Task: estimate the r2SCAN result for the (201) facet of olivine-type Cd₂GeO₄ in No. 62.
Answer: surface energy 1.0 J/m²

Task: estimate the r2SCAN result for the (041) facet of orthorhombic PZr₃ in No. 63.
Answer: surface energy 1.9 J/m²

Q: What does r2SCAN give for the (101̄0) facet of trigonal Cr₅S₆Zn in No. 162?
A: The surface energy is 0.6 J/m².

Q: What does r2SCAN give for the (150) facet of tetragonal Hf₃P in No. 82?
A: The surface energy is 2.1 J/m².